crystal	space group	system	method	remark	result
chalcopyrite AgGaSe2	I-42d	holes	r2SCAN + spin-orbit coupling	The undoped crystal's own electrons and holes change the coefficient by 10 μV/K or more up to 10¹⁸ per cm³ at 900 K, and the second set's often at heavier doping and lower temperature too. Those values hang on the gap, and on giving electrons and holes the same relaxation time. r2SCAN usually makes a gap too narrow. HSE06 gives these bands a gap of 1.37 eV	S (300 K, doping 1e+18 cm⁻³) 442 uV/K; S (300 K, doping 1e+19 cm⁻³) 257 uV/K; S (300 K, doping 1e+20 cm⁻³) 130 uV/K; S (300 K, doping 1e+21 cm⁻³) 65 uV/K
beta-B2O3	-	electrons	r2SCAN + spin-orbit coupling	-	S (600 K, doping 1e+18 cm⁻³) -533 uV/K; S (600 K, doping 1e+19 cm⁻³) -337 uV/K; S (600 K, doping 1e+20 cm⁻³) -163 uV/K; S (600 K, doping 1e+21 cm⁻³) -109 uV/K
KNaThF6	P-3	-	r²SCAN	-	specific heat capacity at constant volume cV (T = 298 K) 0.492 J/(g K)
BiInTa2O8	P-1	holes	HSE06 + spin-orbit coupling	The holes are so heavy that they may hop rather than move in bands, which the calculation assumes	S (600 K, doping 1e+18 cm⁻³) 785 uV/K; S (600 K, doping 1e+19 cm⁻³) 586 uV/K; S (600 K, doping 1e+20 cm⁻³) 388 uV/K; S (600 K, doping 1e+21 cm⁻³) 187 uV/K